{"formula": "InY2Ag", "sg": "P4/mmm", "xc": "PET-MAD-S 1.6 (machine-learned potential)", "remark": "without LO-TO splitting", "maximum zone-center phonon frequency (no LO-TO splitting) [cm^-1]": 145}
{"formula": "NbSe2Cl2", "sg": "C2/m", "xc": "r2SCAN+D3(BJ)", "remark": "without LO-TO splitting", "maximum zone-center phonon frequency (no LO-TO splitting) [cm^-1]": 354}